First-principles data

According to r²SCAN, BaSr₂Ti₃O₉ (P-3m1, #164) has a volume of 12.2 Å³/atom.